{"compound": "ThZrTiO₆", "space_group": "Cm, monoclinic", "system": "+0.8% uniaxial strain along [100]", "method": "hybrid DFT (HSE06)", "distance from Th to its farthest first-shell neighbor [angstrom]": 2.363, "average transverse strain [%]": -0.283}